formula, case, theory, remark, "core-level Zr 3d5/2 binding energy (from the vacuum level of the adsorbate-free surface, calibrated to one measured line) [eV]"
clean (-111) face of ZrO2 in the monoclinic phase, "surface Zr atom (bonded to 5 O, and to F of the adsorbate; 1.0 Å below the adsorbate-free surface's top heavy atom) beside reacted NF3 (split into NO (with O from the slab, with no bond to the surface) and 3 × F (on Zr)), surface concentration Γ = 0.75 nm⁻²", PBEsol ΔSCF on r²SCAN+rVV10 geometries, "its lab check passed, but had no case like this; its calibration, in a metal, may not carry over; other products may be lower; less sure for a transition metal in a compound", 186.79
amorphous SiO2 with 4.1 OH per nm², "Zr atom (bonded to 4 N, and to 2 O of the surface) of intact adsorbed Zr(NMe2)4, coverage 0.69 per nm²", HSE06 ΔSCF on r²SCAN+rVV10 geometries, "its lab check passed, but had no case like this; one small patch, and a learned potential made the glass; the surface is metastable, as it has a lower form; its calibration, in a metal, may not carry over; at best metastable, as a reacted form is lower; less sure for a transition metal in a compound", 185.77